First-principles data

[r²SCAN] cubic yttrium sesquioxide, defect pair of Y-site Ge and Y-site Si, charge 0, C1 symmetry, local vibrational mode: the 3rd highest of 4, mainly a stretch of O-Si: modal KE fraction (O neighbour, 1.69 Å from defect Si) = 0.56, mode kinetic energy fraction on the defect Si = 0.34, angular deviation from ⟨111⟩ of the motion of the silicon atom in the defect = 13 °